Relaxed structures from a DFT study of these cases, among others:
- the reaction Ga(OCH3)2* + F* + CH3OH(g) → Ga(OCH3)3* + HF(g) at a top Ga atom (originally bonded to 6 F) on GaF3(01-12) at its sixfold site
- the reaction Ga(OCH3)3* → Ga vacancy + Ga(OCH3)3(g) at a top Ga atom (originally bonded to 6 F) on GaF3(01-12) at its sixfold site
- the reaction Ga* + 3 F* → Ga vacancy + GaF3(g) at a top Ga atom (originally bonded to 6 F) on GaF3(01-12) at its sixfold site
- the reaction Ga* + 3 F* + 3 CH3OH(g) → Ga vacancy + Ga(OCH3)3(g) + 3 HF(g) at a top Ga atom (originally bonded to 6 F) on GaF3(01-12) at its sixfold site
- the vacancy left by removing a top Ga atom (originally bonded to 6 F) and 3 F on GaF3(01-12) at its sixfold site
- the etch reaction GaF3(s) + 3 CH3OH(g) → Ga(OCH3)3(g) + 3 HF(g) of bulk GaF3 (R-3c)
- gaseous Ga(OCH3)3
- the reaction Ga(OCH3)2* + F* + Si(CH3)3(OCH3)(g) → Ga(OCH3)3* + SiF(CH3)3(g) at a top Ga atom (originally bonded to 6 F) on GaF3(01-12) at its sixfold site

They can include metastable forms and reference structures, such as a clean host or a free molecule. Learned potentials proposed many of the starting structures, and made any amorphous part.

A slab (C3F141Ga48H9O3), relaxed in r2SCAN+rVV10 with the first 56 atoms held:
204
Lattice="14.2072 0 0 0.9766 14.1736 0 0 0 30" pbc="T T F"
F 6.819 0.623 6
F 13.922 0.623 6
F 3.511 4.167 6.001
F 10.614 4.166 6
F 7.306 7.71 6
F 14.411 7.71 6
F 3.999 11.253 6
F 11.103 11.253 6
F 2.131 0.551 7.268
F 9.235 0.551 7.268
F 4.355 1.89 7.332
F 11.459 1.89 7.331
F 5.927 4.095 7.269
F 13.031 4.095 7.268
F 1.047 5.433 7.332
F 8.151 5.433 7.331
F 2.62 7.638 7.269
F 9.723 7.638 7.268
F 4.843 8.977 7.332
F 11.947 8.977 7.331
F 6.415 11.182 7.269
F 13.519 11.181 7.269
F 1.536 12.52 7.332
F 8.639 12.52 7.331
Ga 0.254 0.226 7.605
Ga 7.357 0.226 7.605
Ga 4.05 3.77 7.606
Ga 11.153 3.77 7.605
Ga 0.742 7.313 7.606
Ga 7.846 7.313 7.605
Ga 4.538 10.857 7.606
Ga 11.642 10.857 7.605
Ga 3.792 0.278 8.02
Ga 10.896 0.278 8.02
Ga 0.484 3.821 8.02
Ga 7.588 3.821 8.02
Ga 4.28 7.365 8.02
Ga 11.384 7.365 8.02
Ga 0.973 10.908 8.02
Ga 8.076 10.908 8.02
F 7.137 2.047 8.249
F 14.241 2.047 8.249
F 2.252 3.317 8.225
F 9.355 3.317 8.225
F 3.829 5.591 8.25
F 10.933 5.591 8.249
F 6.048 6.86 8.226
F 13.151 6.86 8.225
F 7.626 9.134 8.249
F 14.729 9.134 8.25
F 2.74 10.403 8.226
F 9.844 10.403 8.225
F 4.318 12.678 8.249
F 11.421 12.678 8.249
F 6.536 13.947 8.225
F 13.639 13.947 8.225
F 4.568 3.448 9.466
F 11.676 3.449 9.464
F 1.267 6.992 9.467
F 8.364 6.995 9.47
F 5.057 10.531 9.469
F 12.167 10.534 9.464
F 1.751 14.075 9.465
F 8.859 14.072 9.459
F 3.416 0.875 9.711
F 10.523 0.882 9.709
F 7.215 4.429 9.705
F 14.312 4.427 9.705
F 3.941 7.929 9.737
F 11.014 7.967 9.711
F 7.702 11.51 9.708
F 14.806 11.512 9.708
F 5.766 0.882 10.85
F 8.123 2.239 10.848
F 9.569 4.434 10.848
F 10.058 11.52 10.844
F 12.872 0.889 10.861
F 1.008 2.241 10.861
F 2.461 4.426 10.858
F 4.827 5.779 10.909
F 11.914 5.792 10.877
F 6.259 7.96 10.9
F 13.366 7.974 10.867
F 1.507 9.327 10.872
F 8.606 9.326 10.88
F 2.955 11.507 10.859
F 5.294 12.867 10.883
F 12.404 12.878 10.871
Ga 0.469 0.467 11.216
Ga 7.572 0.469 11.207
Ga 4.266 4.005 11.221
Ga 11.366 4.015 11.216
Ga 8.066 7.549 11.229
Ga 0.969 7.552 11.221
Ga 4.756 11.082 11.226
Ga 11.858 11.102 11.213
Ga 4.026 0.468 11.479
Ga 11.128 0.477 11.478
Ga 0.714 4.016 11.465
Ga 7.824 4.008 11.467
Ga 11.622 7.565 11.481
Ga 1.208 11.102 11.471
Ga 8.315 11.105 11.472
Ga 4.533 7.538 11.556
F 2.216 0.054 11.83
F 9.32 0.057 11.825
F 3.731 2.297 11.843
F 10.833 2.306 11.837
F 6.018 3.57 11.804
F 13.11 3.6 11.824
F 0.425 5.843 11.83
F 7.54 5.833 11.84
F 9.814 7.145 11.834
F 11.327 9.394 11.839
F 6.508 10.677 11.823
F 13.606 10.685 11.823
F 0.915 12.931 11.835
F 8.015 12.936 11.827
F 2.714 7.133 11.851
F 4.233 9.372 11.866
F 0.102 1.1 12.988
F 7.202 1.115 12.97
F 3.892 4.648 12.985
F 11.011 4.656 12.991
F 0.6 8.181 12.987
F 7.68 8.181 13
F 4.392 11.717 12.993
F 11.495 11.744 12.981
F 4.566 0.143 13.238
F 11.667 0.138 13.235
F 1.208 3.65 13.216
F 8.406 3.64 13.2
F 12.147 7.228 13.245
F 1.75 10.769 13.221
F 8.88 10.787 13.212
F 5.064 7.18 13.337
F 6.303 4.566 14.31
F 1.529 5.954 14.434
F 8.644 5.966 14.444
F 6.771 11.669 14.414
F 13.863 11.67 14.442
F 9.158 13.092 14.432
F 2.477 1.006 14.473
F 9.584 1.039 14.456
F 4.887 2.447 14.512
F 11.942 2.448 14.468
F 13.369 4.558 14.537
F 2.982 8.056 14.508
F 10.042 8.08 14.498
F 5.358 9.504 14.545
F 12.429 9.533 14.486
F 2.026 13.07 14.486
Ga 0.672 0.697 14.678
Ga 7.778 0.708 14.657
Ga 11.554 4.242 14.686
Ga 4.487 4.256 14.67
Ga 1.183 7.76 14.676
Ga 8.221 7.788 14.698
Ga 4.977 11.289 14.678
Ga 12.064 11.338 14.672
Ga 8.052 4.229 15.031
Ga 4.288 0.67 15.097
Ga 11.381 0.685 15.093
Ga 0.983 4.2 15.081
Ga 11.864 7.767 15.099
Ga 1.456 11.305 15.072
Ga 8.57 11.352 15.069
F 2.797 3.675 15.251
Ga 4.814 7.673 15.286
F 6.146 0.236 15.364
F 13.234 0.242 15.372
F 0.493 2.362 15.449
F 7.613 2.377 15.408
F 9.906 3.804 15.383
F 11.409 5.915 15.449
F 13.731 7.328 15.37
F 0.967 9.463 15.37
F 8.16 9.536 15.391
F 3.306 10.877 15.36
F 10.427 10.912 15.38
F 4.82 12.978 15.427
F 11.912 13.014 15.437
O 4.364 5.782 15.707
O 6.711 7.395 15.686
F 3.943 1.213 16.716
F 11.042 1.258 16.703
F 7.616 4.717 16.658
F 0.785 4.797 16.715
F 11.529 8.313 16.72
F 1.111 11.807 16.707
F 8.211 11.942 16.673
O 4.369 8.41 16.868
H 2.433 7.581 16.996
C 4.274 5.396 17.121
C 7.074 7.511 17.106
H 8.136 7.275 17.215
H 3.298 4.948 17.302
H 2.563 9.338 17.287
H 5.082 4.698 17.355
C 3.074 8.382 17.418
H 6.863 8.517 17.457
H 4.39 6.291 17.722
H 6.516 6.772 17.668
H 3.137 8.171 18.49

A slab (C3F141Ga48H9O3), relaxed in r2SCAN+rVV10 with the first 56 atoms held:
204
Lattice="14.2072 0 0 0.9766 14.1736 0 0 0 30" pbc="T T F"
F 6.819 0.623 6
F 13.922 0.623 6
F 3.511 4.167 6.001
F 10.614 4.166 6
F 7.306 7.71 6
F 14.411 7.71 6
F 3.999 11.253 6
F 11.103 11.253 6
F 2.131 0.551 7.268
F 9.235 0.551 7.268
F 4.355 1.89 7.332
F 11.459 1.89 7.331
F 5.927 4.095 7.269
F 13.031 4.095 7.268
F 1.047 5.433 7.332
F 8.151 5.433 7.331
F 2.62 7.638 7.269
F 9.723 7.638 7.268
F 4.843 8.977 7.332
F 11.947 8.977 7.331
F 6.415 11.182 7.269
F 13.519 11.181 7.269
F 1.536 12.52 7.332
F 8.639 12.52 7.331
Ga 0.254 0.226 7.605
Ga 7.357 0.226 7.605
Ga 4.05 3.77 7.606
Ga 11.153 3.77 7.605
Ga 0.742 7.313 7.606
Ga 7.846 7.313 7.605
Ga 4.538 10.857 7.606
Ga 11.642 10.857 7.605
Ga 3.792 0.278 8.02
Ga 10.896 0.278 8.02
Ga 0.484 3.821 8.02
Ga 7.588 3.821 8.02
Ga 4.28 7.365 8.02
Ga 11.384 7.365 8.02
Ga 0.973 10.908 8.02
Ga 8.076 10.908 8.02
F 7.137 2.047 8.249
F 14.241 2.047 8.249
F 2.252 3.317 8.225
F 9.355 3.317 8.225
F 3.829 5.591 8.25
F 10.933 5.591 8.249
F 6.048 6.86 8.226
F 13.151 6.86 8.225
F 7.626 9.134 8.249
F 14.729 9.134 8.25
F 2.74 10.403 8.226
F 9.844 10.403 8.225
F 4.318 12.678 8.249
F 11.421 12.678 8.249
F 6.536 13.947 8.225
F 13.639 13.947 8.225
F 4.557 3.446 9.479
F 11.681 3.448 9.463
F 1.267 6.987 9.464
F 8.37 6.984 9.464
F 12.166 10.534 9.46
F 5.033 10.568 9.493
F 1.752 14.089 9.47
F 8.856 14.076 9.464
F 3.424 0.855 9.724
F 10.522 0.886 9.709
F 7.211 4.423 9.708
F 14.32 4.434 9.706
F 3.904 7.916 9.716
F 11.018 7.97 9.71
F 7.719 11.511 9.709
F 14.804 11.535 9.698
F 9.567 4.427 10.844
F 1.49 9.343 10.842
F 10.054 11.516 10.841
F 5.762 0.876 10.872
F 12.869 0.906 10.862
F 8.119 2.233 10.862
F 1.013 2.258 10.87
F 2.468 4.44 10.885
F 4.813 5.76 10.884
F 11.921 5.793 10.868
F 6.26 7.953 10.888
F 13.372 7.985 10.866
F 8.624 9.313 10.878
F 2.952 11.55 10.906
F 12.398 12.885 10.872
F 5.292 12.866 10.954
Ga 0.467 0.483 11.22
Ga 7.568 0.459 11.215
Ga 4.268 3.996 11.249
Ga 11.37 4.018 11.209
Ga 8.073 7.543 11.215
Ga 0.973 7.567 11.209
Ga 11.851 11.105 11.207
Ga 4.748 11.08 11.297
Ga 4.021 0.466 11.508
Ga 11.129 0.483 11.478
Ga 0.718 4.033 11.471
Ga 7.824 4.004 11.466
Ga 4.52 7.529 11.494
Ga 11.63 7.566 11.477
Ga 1.199 11.123 11.454
Ga 8.316 11.093 11.48
F 9.321 0.06 11.829
F 10.836 2.313 11.84
F 6.024 3.573 11.827
F 13.117 3.611 11.826
F 7.546 5.831 11.839
F 0.42 5.862 11.835
F 9.825 7.129 11.823
F 4.139 9.346 11.75
F 11.329 9.391 11.843
F 6.525 10.641 11.788
F 13.594 10.692 11.803
F 8.023 12.926 11.843
F 15.098 12.955 11.828
F 2.206 0.074 11.858
F 3.727 2.294 11.856
F 2.701 7.135 11.857
F 0.096 1.15 12.988
F 7.199 1.105 12.983
F 3.912 4.609 13.039
F 10.995 4.667 12.978
F 0.646 8.227 12.987
F 7.704 8.151 12.996
F 11.467 11.751 12.973
F 4.471 11.607 13.091
F 11.668 0.153 13.24
F 1.254 3.697 13.23
F 8.386 3.652 13.213
F 5 7.048 13.246
F 12.209 7.228 13.226
F 1.686 10.766 13.2
F 8.885 10.767 13.224
F 4.564 0.195 13.284
F 5.403 9.348 13.896
F 6.303 4.624 14.379
F 13.368 4.596 14.432
F 1.564 6.039 14.431
F 10.123 8.09 14.387
F 13.828 11.725 14.366
F 1.973 13.122 14.44
F 2.475 1.021 14.533
F 9.572 1.025 14.453
F 11.954 2.464 14.471
F 8.716 5.954 14.475
F 12.459 9.556 14.49
F 6.784 11.471 14.504
F 9.129 13.072 14.465
Ga 0.663 0.746 14.678
Ga 7.766 0.695 14.669
F 4.813 2.522 14.743
Ga 11.561 4.257 14.664
Ga 1.191 7.833 14.678
Ga 8.329 7.778 14.665
Ga 12.05 11.359 14.658
Ga 4.497 4.366 14.766
F 3.021 8.141 14.822
Ga 5.001 10.989 14.839
Ga 8.069 4.215 15.048
Ga 4.983 7.881 15.041
Ga 1.386 11.375 15.034
Ga 11.372 0.702 15.095
Ga 0.956 4.269 15.057
Ga 11.903 7.777 15.075
Ga 8.575 11.318 15.105
Ga 4.262 0.559 15.157
F 3.167 10.91 15.258
F 6.142 0.235 15.4
F 13.231 0.305 15.396
F 0.512 2.428 15.436
F 7.618 2.372 15.412
F 9.926 3.797 15.38
F 2.794 3.9 15.4
F 11.435 5.923 15.438
F 13.752 7.347 15.375
F 0.933 9.501 15.408
F 10.443 10.911 15.396
F 4.875 12.83 15.416
F 11.911 13.029 15.442
F 8.28 9.469 15.455
O 6.765 7.39 15.591
O 4.428 6.05 15.686
O 5.046 9.523 16.193
F 11.012 1.277 16.7
F 7.666 4.702 16.683
F 0.615 4.885 16.662
F 11.495 8.304 16.687
F 0.998 11.878 16.664
F 8.254 11.889 16.727
F 3.881 1.006 16.798
H 2.626 5.983 16.788
C 3.701 6.072 16.945
C 6.998 7.43 17.032
H 7.964 6.972 17.242
H 6.973 8.461 17.377
H 3.325 9.558 17.388
H 6.244 6.818 17.519
H 3.918 7.008 17.459
C 4.401 9.727 17.461
H 4.031 5.246 17.576
H 4.57 10.754 17.787
H 4.839 9.055 18.202

A slab (C3F141Ga48H9O3), relaxed in r2SCAN+rVV10 with the first 56 atoms held:
204
Lattice="14.2072 0 0 0.9766 14.1736 0 0 0 30" pbc="T T F"
F 6.819 0.623 6
F 13.922 0.623 6
F 3.511 4.167 6.001
F 10.614 4.166 6
F 7.306 7.71 6
F 14.411 7.71 6
F 3.999 11.253 6
F 11.103 11.253 6
F 2.131 0.551 7.268
F 9.235 0.551 7.268
F 4.355 1.89 7.332
F 11.459 1.89 7.331
F 5.927 4.095 7.269
F 13.031 4.095 7.268
F 1.047 5.433 7.332
F 8.151 5.433 7.331
F 2.62 7.638 7.269
F 9.723 7.638 7.268
F 4.843 8.977 7.332
F 11.947 8.977 7.331
F 6.415 11.182 7.269
F 13.519 11.181 7.269
F 1.536 12.52 7.332
F 8.639 12.52 7.331
Ga 0.254 0.226 7.605
Ga 7.357 0.226 7.605
Ga 4.05 3.77 7.606
Ga 11.153 3.77 7.605
Ga 0.742 7.313 7.606
Ga 7.846 7.313 7.605
Ga 4.538 10.857 7.606
Ga 11.642 10.857 7.605
Ga 3.792 0.278 8.02
Ga 10.896 0.278 8.02
Ga 0.484 3.821 8.02
Ga 7.588 3.821 8.02
Ga 4.28 7.365 8.02
Ga 11.384 7.365 8.02
Ga 0.973 10.908 8.02
Ga 8.076 10.908 8.02
F 7.137 2.047 8.249
F 14.241 2.047 8.249
F 2.252 3.317 8.225
F 9.355 3.317 8.225
F 3.829 5.591 8.25
F 10.933 5.591 8.249
F 6.048 6.86 8.226
F 13.151 6.86 8.225
F 7.626 9.134 8.249
F 14.729 9.134 8.25
F 2.74 10.403 8.226
F 9.844 10.403 8.225
F 4.318 12.678 8.249
F 11.421 12.678 8.249
F 6.536 13.947 8.225
F 13.639 13.947 8.225
F 4.584 3.42 9.447
F 11.672 3.452 9.468
F 1.222 7.022 9.492
F 8.375 6.999 9.476
F 5.064 10.535 9.464
F 12.16 10.538 9.468
F 1.749 14.073 9.462
F 8.854 14.071 9.462
F 3.412 0.866 9.714
F 10.515 0.88 9.71
F 7.225 4.425 9.709
F 14.302 4.423 9.702
F 3.96 7.971 9.713
F 11.035 7.958 9.723
F 7.696 11.509 9.709
F 14.805 11.502 9.712
F 2.466 4.394 10.823
F 4.867 5.755 10.838
F 10.046 11.523 10.846
F 5.758 0.87 10.858
F 12.86 0.892 10.856
F 1.005 2.235 10.85
F 8.12 2.235 10.857
F 9.573 4.434 10.862
F 11.918 5.797 10.901
F 6.281 7.958 10.878
F 1.515 9.323 10.925
F 8.608 9.327 10.894
F 2.955 11.5 10.863
F 5.28 12.855 10.906
F 12.392 12.881 10.883
F 13.372 7.988 10.95
Ga 0.458 0.469 11.21
Ga 7.566 0.467 11.209
Ga 4.272 4 11.184
Ga 11.373 4.018 11.223
Ga 8.075 7.546 11.241
Ga 4.75 11.068 11.221
Ga 11.849 11.102 11.219
Ga 0.977 7.544 11.3
Ga 4.014 0.463 11.483
Ga 11.12 0.482 11.481
Ga 0.716 4.012 11.454
Ga 7.829 4.006 11.475
Ga 4.542 7.512 11.496
Ga 11.627 7.57 11.51
Ga 1.199 11.101 11.477
Ga 8.308 11.105 11.471
F 2.749 7.006 11.695
F 2.204 0.059 11.837
F 9.311 0.059 11.832
F 3.74 2.295 11.84
F 10.828 2.309 11.844
F 6.02 3.567 11.801
F 13.111 3.585 11.822
F 0.411 5.817 11.839
F 7.546 5.83 11.846
F 4.274 9.347 11.849
F 11.309 9.401 11.849
F 6.503 10.679 11.828
F 13.593 10.693 11.831
F 0.901 12.94 11.821
F 8.012 12.935 11.836
F 9.818 7.151 11.859
F 3.902 4.664 12.938
F 0.082 1.123 12.979
F 7.185 1.113 12.977
F 11.016 4.662 13.004
F 7.697 8.188 13.026
F 4.362 11.662 13.016
F 11.448 11.75 12.984
F 0.708 8.101 13.081
F 4.538 0.101 13.242
F 11.654 0.152 13.244
F 1.236 3.649 13.198
F 8.408 3.631 13.212
F 5.191 7.115 13.235
F 1.745 10.847 13.229
F 8.842 10.79 13.23
F 12.109 7.244 13.296
F 3.115 8.139 13.88
F 6.307 4.506 14.318
F 9.562 1.038 14.443
F 4.904 2.399 14.422
F 1.666 5.966 14.415
F 8.526 5.973 14.449
F 6.689 11.588 14.423
F 13.798 11.725 14.398
F 2.465 1.017 14.48
F 11.936 2.466 14.495
F 13.404 4.577 14.49
F 12.386 9.557 14.507
F 1.985 13.13 14.49
F 9.114 13.083 14.465
Ga 4.489 4.19 14.598
Ga 7.761 0.71 14.662
Ga 0.645 0.759 14.676
Ga 11.587 4.266 14.692
F 9.995 7.995 14.728
Ga 4.886 11.331 14.726
Ga 12.009 11.351 14.677
Ga 1.465 7.807 14.837
Ga 8.136 7.769 14.752
F 5.154 9.511 14.935
Ga 1.021 4.268 15.043
Ga 4.548 7.601 15.047
Ga 4.273 0.684 15.087
Ga 11.358 0.696 15.098
Ga 8.055 4.212 15.052
Ga 8.517 11.338 15.072
Ga 1.367 11.386 15.065
F 2.816 3.626 15.21
Ga 11.974 7.758 15.155
F 0.973 9.559 15.315
F 6.13 0.237 15.369
F 13.211 0.292 15.388
F 0.494 2.417 15.443
F 7.619 2.371 15.448
F 9.914 3.853 15.382
F 13.872 7.377 15.359
F 8.085 9.519 15.409
F 10.371 10.922 15.401
F 3.22 10.999 15.448
F 11.869 13.025 15.45
F 11.499 5.905 15.515
F 4.809 13.016 15.478
O 4.341 5.736 15.603
O 6.471 7.457 15.653
O 2.923 7.883 16.183
F 3.974 1.295 16.695
F 10.982 1.262 16.703
F 0.829 4.834 16.689
F 7.62 4.772 16.664
F 0.987 11.893 16.698
F 8.105 11.893 16.677
F 11.706 8.305 16.787
C 4.306 5.393 17.024
C 6.617 7.742 17.075
H 3.678 4.512 17.156
H 6.814 8.801 17.235
H 5.322 5.201 17.369
H 2.239 9.43 17.407
H 7.425 7.129 17.478
C 2.746 8.469 17.484
H 3.844 6.207 17.572
H 5.702 7.458 17.591
H 3.72 8.628 17.949
H 2.158 7.793 18.107

A slab (C3F141Ga48H9O3), relaxed in r2SCAN+rVV10 with the first 56 atoms held:
204
Lattice="14.2072 0 0 0.9766 14.1736 0 0 0 30" pbc="T T F"
F 6.819 0.623 6
F 13.922 0.623 6
F 3.511 4.167 6.001
F 10.614 4.166 6
F 7.306 7.71 6
F 14.411 7.71 6
F 3.999 11.253 6
F 11.103 11.253 6
F 2.131 0.551 7.268
F 9.235 0.551 7.268
F 4.355 1.89 7.332
F 11.459 1.89 7.331
F 5.927 4.095 7.269
F 13.031 4.095 7.268
F 1.047 5.433 7.332
F 8.151 5.433 7.331
F 2.62 7.638 7.269
F 9.723 7.638 7.268
F 4.843 8.977 7.332
F 11.947 8.977 7.331
F 6.415 11.182 7.269
F 13.519 11.181 7.269
F 1.536 12.52 7.332
F 8.639 12.52 7.331
Ga 0.254 0.226 7.605
Ga 7.357 0.226 7.605
Ga 4.05 3.77 7.606
Ga 11.153 3.77 7.605
Ga 0.742 7.313 7.606
Ga 7.846 7.313 7.605
Ga 4.538 10.857 7.606
Ga 11.642 10.857 7.605
Ga 3.792 0.278 8.02
Ga 10.896 0.278 8.02
Ga 0.484 3.821 8.02
Ga 7.588 3.821 8.02
Ga 4.28 7.365 8.02
Ga 11.384 7.365 8.02
Ga 0.973 10.908 8.02
Ga 8.076 10.908 8.02
F 7.137 2.047 8.249
F 14.241 2.047 8.249
F 2.252 3.317 8.225
F 9.355 3.317 8.225
F 3.829 5.591 8.25
F 10.933 5.591 8.249
F 6.048 6.86 8.226
F 13.151 6.86 8.225
F 7.626 9.134 8.249
F 14.729 9.134 8.25
F 2.74 10.403 8.226
F 9.844 10.403 8.225
F 4.318 12.678 8.249
F 11.421 12.678 8.249
F 6.536 13.947 8.225
F 13.639 13.947 8.225
F 11.682 3.449 9.461
F 4.566 3.46 9.475
F 1.265 6.999 9.47
F 8.356 6.995 9.475
F 5.053 10.528 9.473
F 12.165 10.534 9.463
F 1.753 14.077 9.462
F 8.859 14.064 9.456
F 3.418 0.872 9.713
F 10.522 0.883 9.708
F 7.217 4.431 9.704
F 14.316 4.433 9.7
F 3.956 7.912 9.749
F 11.02 7.968 9.713
F 7.692 11.505 9.707
F 14.797 11.521 9.701
F 5.763 0.874 10.847
F 1.013 2.245 10.844
F 8.129 2.228 10.834
F 9.576 4.434 10.836
F 2.955 11.515 10.846
F 10.047 11.511 10.834
F 12.87 0.898 10.857
F 2.475 4.437 10.874
F 11.918 5.798 10.871
F 13.375 7.995 10.898
F 1.505 9.334 10.87
F 8.593 9.316 10.882
F 5.29 12.863 10.899
F 12.4 12.88 10.869
F 4.845 5.78 10.966
F 6.245 7.946 10.959
Ga 0.468 0.477 11.212
Ga 7.571 0.462 11.201
Ga 4.276 4.001 11.241
Ga 11.373 4.017 11.21
Ga 8.067 7.537 11.235
Ga 0.972 7.555 11.229
Ga 4.747 11.081 11.23
Ga 11.85 11.105 11.211
Ga 4.025 0.468 11.483
Ga 11.129 0.48 11.478
Ga 0.719 4.019 11.454
Ga 7.835 3.995 11.457
Ga 11.626 7.568 11.483
Ga 1.201 11.115 11.456
Ga 8.306 11.099 11.468
Ga 4.52 7.535 11.596
F 2.213 0.059 11.834
F 9.32 0.053 11.821
F 10.834 2.309 11.834
F 6.032 3.547 11.793
F 13.116 3.599 11.815
F 0.406 5.843 11.806
F 7.552 5.819 11.845
F 2.712 7.118 11.849
F 9.819 7.145 11.84
F 11.319 9.395 11.838
F 6.498 10.667 11.82
F 13.6 10.688 11.815
F 0.905 12.946 11.82
F 8.011 12.929 11.824
F 3.732 2.295 11.851
F 4.217 9.371 11.879
F 0.101 1.117 12.984
F 7.197 1.105 12.961
F 3.931 4.629 13.02
F 11.02 4.665 12.98
F 0.728 8.177 13.018
F 7.67 8.156 13.007
F 4.388 11.692 13.011
F 11.46 11.751 12.97
F 4.562 0.147 13.246
F 11.671 0.14 13.233
F 1.232 3.613 13.189
F 8.439 3.611 13.177
F 12.176 7.237 13.24
F 1.777 10.834 13.192
F 8.859 10.773 13.209
F 4.816 7.238 13.473
F 6.348 4.575 14.245
F 1.551 5.945 14.241
F 13.824 11.75 14.35
F 9.582 1.011 14.442
F 8.71 5.935 14.426
F 6.725 11.584 14.433
F 9.131 13.067 14.417
F 2.485 1.035 14.477
F 4.918 2.449 14.549
F 11.955 2.45 14.45
F 13.389 4.561 14.498
F 10.075 8.082 14.486
F 12.415 9.556 14.485
F 2.014 13.112 14.503
Ga 7.774 0.684 14.645
Ga 0.675 0.745 14.68
Ga 11.575 4.245 14.671
Ga 4.556 4.263 14.707
Ga 1.228 7.733 14.736
Ga 8.266 7.759 14.684
F 5.212 9.461 14.689
Ga 4.923 11.278 14.715
Ga 12.047 11.36 14.659
Ga 1.024 4.25 15.015
Ga 8.081 4.208 14.999
Ga 1.386 11.349 15.036
Ga 4.289 0.672 15.105
Ga 11.38 0.695 15.089
Ga 11.895 7.772 15.092
Ga 8.548 11.328 15.07
F 0.839 9.544 15.188
F 2.835 3.735 15.257
F 6.141 0.219 15.363
F 13.24 0.293 15.384
F 0.525 2.419 15.448
F 7.622 2.355 15.377
F 9.933 3.79 15.372
F 11.433 5.914 15.44
F 13.75 7.309 15.359
F 8.17 9.51 15.381
F 3.235 10.912 15.392
F 10.415 10.925 15.38
F 4.809 12.98 15.435
F 11.906 13.026 15.448
Ga 4.829 7.637 15.495
O 6.789 7.32 15.676
O 2.804 7.864 15.674
O 4.558 5.711 15.854
F 7.612 4.627 16.633
F 0.831 4.948 16.615
F 3.937 1.21 16.726
F 11.03 1.281 16.691
F 11.572 8.296 16.722
F 0.991 11.816 16.673
F 8.181 11.94 16.663
C 2.353 8.222 17.038
H 8.318 6.983 17.064
C 7.283 7.343 17.062
H 1.279 8.033 17.121
F 4.9 8.396 17.105
C 4.178 5.359 17.224
H 2.558 9.27 17.23
H 3.097 5.241 17.29
H 4.679 4.43 17.501
H 7.22 8.35 17.46
H 6.705 6.646 17.655
H 2.868 7.601 17.757
H 4.52 6.155 17.881
